Computed values

Q: What does r2SCAN+rVV10//rev-vdW-DF2 give for CH2CH2I adsorbed on Ru(0001) precovered with 2.0 CH2CHCHCH2 per nm² (1.02 nm² cell) (remark: the same calculation in rev-vdW-DF2 missed its lab check on clean surfaces; an adsorbed state may be short-lived)?
A: The formation energy relative to CH$_{4}$(g), HI(g) and H$_{2}$(g) is 0.84 eV.